Task: estimate the DFT (r2SCAN) result for a Ga atom (bonded to 4 O; 3.83 Å from the defect) at an O vacancy with one H 2.4 Å away (charge -1; as H on metal; the missing O was bonded to 3 Ga; the metals nearest to the vacant site are Ga at 1.5 Å, Ga at 1.7 Å, Ga at 2.1 Å, Ga at 3.1 Å and Zn at 3.4 Å) in Ga-Zn-O in the amorphous phase (Ga:Zn at. ratio 5:1) (remark: such values missed their lab check; a learned potential made the glass; metals trap two of the electrons).
Answer: ⁷¹Ga QCC (C_Q) -16.7 MHz and EFG asymmetry parameter η 0.74

Task: estimate the DFT (r2SCAN) result for a Ga atom (bonded to 4 O; 3.41 Å from the defect) at interstitial H (charge +1; as a hydroxyl; nearest metals Ga at 2.4 Å, In at 2.6 Å, Ga at 2.7 Å, Ga at 2.7 Å and In at 3.2 Å) in amorphous indium gallium zinc oxide with an atomic ratio of In:Ga:Zn = 3:2:1 (remark: such values missed their lab check; a learned potential made the glass; the sign means little, as η is near 1).
Answer: ⁷¹Ga QCC (C_Q) -23.1 MHz and EFG asymmetry parameter η 0.96

Task: estimate the LAK on r²SCAN geometries result for a Ga atom (bonded to 4 O; 2.38 Å from the defect) at interstitial H (charge +1; as a hydroxyl; nearest metals Ga at 2.4 Å, Zn at 2.5 Å, Zn at 2.5 Å, Zn at 2.7 Å and Zn at 2.7 Å) in amorphous Ga-Zn oxide (Ga:Zn = 1:2) (remark: such values missed their lab check; a learned potential made the glass; includes a lasting rearrangement of the glass).
Answer: ⁷¹Ga QCC (C_Q) 14.3 MHz

Task: estimate the DFT (r2SCAN) result for a Ga atom (bonded to 4 O; 3.08 Å from the defect) at an O vacancy holding one H (charge -1; as H on metal; the missing O was bonded to 1 In and 2 Ga; nearest metals Ga at 1.9 Å, Ga at 1.9 Å, Zn at 3.0 Å, Ga at 3.1 Å and Ga at 3.2 Å) in amorphous indium gallium zinc oxide with an atomic ratio of In:Ga:Zn = 1:2:1 (remark: such values missed their lab check; a learned potential made the glass; it may ionize in a larger cell; metals trap two of the electrons, and in HSE06 such forms are almost never as stable as charge +1; includes a lasting rearrangement of the glass).
Answer: ⁷¹Ga QCC (C_Q) 16.8 MHz and EFG asymmetry parameter η 0.82

Q: What does HSE06 on r²SCAN geometries give for a Ga atom (bonded to 4 O; 1.61 Å from the defect) at an O vacancy (charge 0; the missing O was bonded to 3 Ga; nearest metals Ga at 1.6 Å, Ga at 2.5 Å, Zn at 2.6 Å, Ga at 2.6 Å and Ga at 3.3 Å) in amorphous indium gallium zinc oxide with an atomic ratio of In:Ga:Zn = 1:3:2 (remark: such values missed their lab check; a learned potential made the glass)?
A: The ⁷¹Ga QCC (C_Q) is 45.0 MHz.

Task: estimate the DFT (r2SCAN) result for a Ga atom (bonded to 4 O; 3.38 Å from the defect) at an O vacancy holding one H (charge -1; as H on metal; the missing O was bonded to 1 In and 2 Ga; nearest metals Ga at 1.4 Å, Ga at 1.6 Å, In at 2.4 Å, Ga at 2.9 Å and Ga at 3.4 Å) in amorphous In-Ga oxide (In:Ga = 1:5) (remark: such values missed their lab check; a learned potential made the glass; metals trap two of the electrons, and in HSE06 such forms are almost never as stable as charge +1).
Answer: ⁷¹Ga QCC (C_Q) 11.6 MHz and EFG asymmetry parameter η 0.36

Task: estimate the HSE06 on r²SCAN geometries result for a Ga atom (bonded to 4 O; 3.09 Å from the defect) at interstitial H (charge +1; as a hydroxyl; nearest metals Ga at 2.4 Å, In at 2.6 Å, Ga at 3.1 Å, Ga at 3.2 Å and In at 3.2 Å) in In-Ga-O in the amorphous phase (In:Ga at. ratio 1:2) (remark: such values missed their lab check; a learned potential made the glass; includes a lasting rearrangement of the glass).
Answer: ⁷¹Ga QCC (C_Q) -25.6 MHz

Task: estimate the HSE06 on r²SCAN geometries result for a Ga atom (bonded to 5 O; 3.77 Å from the defect) at an O vacancy holding one H (charge -1; as H on metal; the missing O was bonded to 3 Ga; nearest metals Ga at 1.4 Å, Ga at 1.5 Å, Ga at 2.6 Å, Ga at 2.8 Å and Ga at 3.4 Å) in amorphous form of Ga$_{2}$O$_{3}$ (remark: such values missed their lab check; a learned potential made the glass; the structure isn't a minimum in HSE06; metals trap two of the electrons).
Answer: ⁷¹Ga QCC (C_Q) 20.0 MHz

Task: estimate the HSE06 on r²SCAN geometries result for a Ga atom (bonded to 4 O; 2.33 Å from the defect) at interstitial H (charge -1; as a hydroxyl; nearest metals Ga at 2.3 Å, Zn at 2.4 Å, Ga at 2.5 Å, Ga at 2.5 Å and Zn at 2.7 Å) in Ga-Zn-O in the amorphous phase (Ga:Zn at. ratio 2:1) (remark: such values missed their lab check; a learned potential made the glass; metals trap two of the electrons; includes a lasting rearrangement of the glass).
Answer: ⁷¹Ga QCC (C_Q) 21.0 MHz

Task: estimate the HSE06 on r²SCAN geometries result for a Ga atom (bonded to 5 O at 1.87 to 2.08 Å) in amorphous indium gallium zinc oxide with an atomic ratio of In:Ga:Zn = 3:1:1 (pristine structure from quench run 8) (remark: such values missed their lab check; a learned potential made the glass).
Answer: ⁷¹Ga QCC (C_Q) 11.6 MHz

Task: estimate the HSE06 on r²SCAN geometries result for a Ga atom (bonded to 4 O; to 5 O without the defect; 2.26 Å from the defect) at an O vacancy (charge +2; the missing O was bonded to 3 Ga; nearest metals Ga at 2.3 Å, Ga at 2.3 Å, Ga at 2.9 Å, Zn at 3.0 Å and Ga at 3.0 Å) in amorphous indium gallium zinc oxide with an atomic ratio of In:Ga:Zn = 1:4:1 (remark: such values missed their lab check; a learned potential made the glass; includes a lasting rearrangement of the glass; the sign means little, as η is near 1).
Answer: ⁷¹Ga QCC (C_Q) -14.7 MHz

Q: What does HSE06 on r²SCAN geometries give for a Ga atom (bonded to 4 O; 2.53 Å from the defect) at interstitial H (charge +1; as a hydroxyl; nearest metals Ga at 2.4 Å, Ga at 2.5 Å, Ga at 2.6 Å, Zn at 2.9 Å and Zn at 3.1 Å) in Ga-Zn-O in the amorphous phase (Ga:Zn at. ratio 1:1) (remark: such values missed their lab check; a learned potential made the glass; includes a lasting rearrangement of the glass)?
A: The ⁷¹Ga QCC (C_Q) is -21.9 MHz.

Q: What does LAK on r²SCAN geometries give for a Ga atom (neighbours O at 1.83, 1.84 and 1.85 Å; H at 1.52 Å; nearest metal Ga at 2.97 Å; 1.52 Å from the defect) at an O vacancy with one H 3.1 Å away (charge -1; as H on metal; the missing O was bonded to 1 In, 2 Ga and 1 Zn; the metals nearest to the vacant site are Zn at 1.6 Å, In at 2.0 Å, Ga at 2.3 Å, In at 3.2 Å and Ga at 3.4 Å) in low-density non-crystalline InGaZnO$_{4}$ (mass density 5.24 g/cm³) (remark: such values missed their lab check; a learned potential made the glass; it may ionize in a larger cell; metals trap two of the electrons, and in HSE06 such forms are almost never as stable as charge +1)?
A: The ⁷¹Ga QCC (C_Q) is -21.5 MHz and the EFG asymmetry parameter η is 0.56.

Q: What does LAK on r²SCAN geometries give for a Ga atom (neighbours O at 1.83, 1.94 and 1.95 Å; H at 1.55 Å; nearest metal Ga at 3.09 Å; 1.55 Å from the defect) at interstitial H (charge -1; as H on metal; nearest metals Ga at 1.6 Å, Ga at 1.9 Å, Zn at 3.1 Å, In at 3.1 Å and Ga at 3.4 Å) in amorphous In-Ga-Zn oxide (In:Ga:Zn = 2:1:2) (remark: such values missed their lab check; a learned potential made the glass; usually not the lowest form at this charge; includes a lasting rearrangement of the glass)?
A: The ⁷¹Ga QCC (C_Q) is 23.0 MHz and the EFG asymmetry parameter η is 0.89.

Q: What does HSE06 on r²SCAN geometries give for a Ga atom (bonded to 4 O at 1.83 to 1.91 Å) (the lower in coupling of 2 such) in amorphous In-Ga-Zn oxide (In:Ga:Zn = 2:3:1) (defect-free, quenched sample 5) (remark: such values missed their lab check; a learned potential made the glass)?
A: The ⁷¹Ga QCC (C_Q) is -17.6 MHz.

Task: estimate the DFT (r2SCAN) result for a Ga atom (bonded to 5 O at 1.88 to 2.16 Å) in amorphous indium gallium zinc oxide with an atomic ratio of In:Ga:Zn = 2:1:1 (pristine structure from quench run 8) (remark: such values missed their lab check; a learned potential made the glass).
Answer: ⁷¹Ga QCC (C_Q) 11.2 MHz and EFG asymmetry parameter η 0.36